First-principles data

crystal; system; method; remark; result
interstitial hydrogen near the interfaces of Si₃N₄ with the two polar faces of Al₀.₂₅Ga₀.₇₅N; 1.4 Å into the amorphous Si3N4 from interface 1, the metal face, (0001), of Al0.25Ga0.75N against Si3N4, bonded to 1 N at charge +1, bonded to 1 Si at charge -1; TASK; "one site in one model; one charge is only metastable; the H stays a proton, with its electrons on the stack's own atoms; the same calculation in HSE06 missed its lab check"; +1/0 CTL relative to the Al₀.₂₅Ga₀.₇₅N VBM 3.75 eV
oxygen vacancy near the Al₂O₃/Al₀.₂₅Ga₀.₇₅N(0001) interface; amorphous Al₂O₃ on Al₀.₂₅Ga₀.₇₅N(0001̄) (N face), interface no. 2, 2.9 Å from the interface into the Al₂O₃, site with 3 Al nearest neighbours; TASK; "one site in one model; a metastable level in HSE06; includes a wider rearrangement of the stack; a lower structure may be missing; the same calculation in HSE06 missed its lab check"; +2/+1 CTL relative to the Al₀.₂₅Ga₀.₇₅N VBM 1.89 eV
interstitial hydrogen near the interfaces of SiO₂ with the two polar faces of Al₀.₂₅Ga₀.₇₅N; 4.8 Å into the Al0.25Ga0.75N from interface 2, the N face, (000-1), of Al0.25Ga0.75N against SiO2, bonded to 1 N at charge +1, bonded to 2 Al + 1 Ga at charge -1; HSE06; "one site in one model; this method missed its lab check"; "+1/-1 CTL relative to the Al₀.₂₅Ga₀.₇₅N VBM 2.95 eV; EC − Et (+1/-1, Al₀.₂₅Ga₀.₇₅N) 0.77 eV; ε(+1/-1) − E_VBM, a-SiO₂ 3.90 eV; depth of the (+1/-1) defect level below the conduction band edge of amorphous SiO₂ 3.58 eV"